First-principles data

BaHf2F11 (No. 72)
functional: r2SCAN meta-GGA
nearest-neighbour Hf–F distance: 2.00 Å
nearest-neighbour Ba–F distance: 2.66 Å

LaPtAl (No. 62)
functional: r2SCAN meta-GGA
Al 3p electron count per atom (filled states): 2.0
occupied Al 3p band center relative to the Fermi level: -2.87 eV